{"formula": "tetragonal LuLiS2(001) slab", "sg": "I41/amd, no. 141", "case": "t_film = 8.1 Å", "xc": "r2SCAN+D3(BJ)", "computed lowest direct bandgap [eV]": 2.545}
{"formula": "monoclinic TiZr2HfS8", "sg": "Pm, no. 6", "case": "nanosheet, thickness 1 layer", "xc": "r2SCAN+rVV10", "computed lowest direct bandgap [eV]": 0.975}
{"formula": "trigonal AlBaLiF6(11-20) slab", "sg": "P312, no. 149", "case": "t_film = 10.3 Å", "xc": "DFT (LDA)", "computed lowest direct bandgap [eV]": 5.983}
{"formula": "monoclinic AlGa4As5(010) slab", "sg": "Cm, no. 8", "case": "t_film = 6.0 Å", "xc": "DFT (LDA)", "computed lowest direct bandgap [eV]": 0.743, "expt.": "Al0.2Ga0.8As (alloy, F-43m): band gap 1.76 eV (film, low temperature, -400 mV bias, photocurrent onset)"}
{"formula": "rhombohedral Ga2In2BAs5(11-20) slab", "sg": "R3m, no. 160", "case": "t_film = 8.0 Å", "xc": "DFT-HSE06", "computed lowest direct bandgap [eV]": 1.602}
{"formula": "Sn5SSe4", "sg": "I4/mmm", "case": "(100) surface, 4.2 Å film", "xc": "DFT-HSE06", "computed lowest direct bandgap [eV]": 1.958}
{"formula": "orthorhombic InGeI3", "sg": "Cmcm, no. 63", "xc": "DFT (LDA)", "computed lowest direct bandgap [eV]": 1.672}
{"formula": "orthorhombic Cd3STe2(100) slab", "sg": "Imm2, no. 44", "case": "t_film = 11.1 Å", "xc": "DFT (LDA)", "computed lowest direct bandgap [eV]": 1.179}